We ran r²SCAN+rVV10 on pyrochlore Bi2Ir2O7(111) deposited on trigonal HfS2(0001) (remark: this method failed a lab check: work of separation) and found that its interfacial work of separation is 0.982 J/m2.